Simulation summary

Formula  Symmetry  Method  Result
KCo(CO3)(PO4)  No. 2  r2SCAN+U  electric field gradient Vzz at K -1.61 ×10²¹ V/m²; K quadrupolar asymmetry parameter ηQ 0.52; magnitude of e²qQ/h at the K site 2.35 MHz; position of the highest-frequency peak in the potassium NQR spectrum 1.23 MHz; electric field gradient Vzz at Co -13.2 ×10²¹ V/m²; Co quadrupolar asymmetry parameter ηQ 0.69
MnSnF6  Fm-3m  r2SCAN+U  electric field gradient Vzz at Mn 0.038 ×10²¹ V/m²; Mn quadrupolar asymmetry parameter ηQ 0.00; magnitude of e²qQ/h at the Mn site 0.301 MHz; position of the highest-frequency peak in the manganese NQR spectrum 0.090 MHz; electric field gradient Vzz at Sn 0.019 ×10²¹ V/m²; Sn quadrupolar asymmetry parameter ηQ 0.00
C6H16Br4Cu2N2  No. 14  r2SCAN+rVV10  electric field gradient Vzz at N -1.76 ×10²¹ V/m²; N quadrupolar asymmetry parameter ηQ 0.86; magnitude of e²qQ/h at the N site 0.869 MHz; position of the highest-frequency peak in the nitrogen NQR spectrum 0.838 MHz; electric field gradient Vzz at Cu 1.61 ×10²¹ V/m²; Cu quadrupolar asymmetry parameter ηQ 0.68
Ti2WGe6  No. 21  r2SCAN meta-GGA  electric field gradient Vzz at Ti 1.48 ×10²¹ V/m²; Ti quadrupolar asymmetry parameter ηQ 0.38; magnitude of e²qQ/h at the Ti site 8.84 MHz; position of the highest-frequency peak in the titanium NQR spectrum 1.87 MHz; electric field gradient Vzz at W -5.59 ×10²¹ V/m²; W quadrupolar asymmetry parameter ηQ 0.68
Ba2Pd3CuGa4  No. 115  r2SCAN meta-GGA  electric field gradient Vzz at Ba 0.74 ×10²¹ V/m²; Ba quadrupolar asymmetry parameter ηQ 0.17; magnitude of e²qQ/h at the Ba site 4.24 MHz; position of the highest-frequency peak in the barium NQR spectrum 2.13 MHz; electric field gradient Vzz at Cu 3.60 ×10²¹ V/m²; Cu quadrupolar asymmetry parameter ηQ 0.00
PbBiO2(NO3)  Cm  r2SCAN+rVV10  electric field gradient Vzz at Pb -12.9 ×10²¹ V/m²; Pb quadrupolar asymmetry parameter ηQ 0.39; electric field gradient Vzz at Bi -32.1 ×10²¹ V/m²; Bi quadrupolar asymmetry parameter ηQ 0.23; magnitude of e²qQ/h at the Bi site 327 MHz; position of the highest-frequency peak in the bismuth NQR spectrum 54.3 MHz
Sr4LaIn5  No. 123  r2SCAN meta-GGA  electric field gradient Vzz at La 4.74 ×10²¹ V/m²; La quadrupolar asymmetry parameter ηQ 0.00; magnitude of e²qQ/h at the La site 23.6 MHz; position of the highest-frequency peak in the lanthanum NQR spectrum 5.06 MHz
BaPtZn2  No. 160  r2SCAN meta-GGA  electric field gradient Vzz at Ba -14.5 ×10²¹ V/m²; Ba quadrupolar asymmetry parameter ηQ 0.00; magnitude of e²qQ/h at the Ba site 82.8 MHz; position of the highest-frequency peak in the barium NQR spectrum 41.4 MHz